Calculations on Zn diffusion along the Σ5 (310)[001] symmetric tilt grain boundary in bcc Mo with r2SCAN meta-GGA (remark: this method missed its lab check) yield an E_seg relative to the most stable bulk Mo site (negative = bound) of -0.36 eV.